First-principles data

Task: estimate the hybrid DFT (HSE06) result for an O vacancy near the Al<sub>2</sub>O<sub>3</sub>/As-terminated In<sub>0.5</sub>Ga<sub>0.5</sub>As(001) interface (3.6 Å into the amorphous Al2O3 from interface 2, the lower As-terminated (001) face of In0.5Ga0.5As against Al2O3, at a site bonded to 3 Al) (remark: one site in one model; shallow levels aren't counted; includes a wider rearrangement of the stack; a lower structure may be missing).
Answer: defect charge q stable over the whole In<sub>0.5</sub>Ga<sub>0.5</sub>As bandgap 2 e